Calculated properties

[r²SCAN+rVV10 shifted to the HSE06 gap] KCuCdS2 in P2/c: lowest photon energy with direct absorption coefficient α_dir ≥ 1 μm⁻¹ = 3.97 eV, theoretical onset energy in excess of the band gap Eg = 0.77 eV, lowest photon energy with direct absorption coefficient α_dir ≥ 10 μm⁻¹ = 4.24 eV, absorption coefficient at 589 nm from direct transitions = 0.00 per μm, photovoltaic efficiency limit of a 0.5 μm film from direct optical transitions = 0.1 %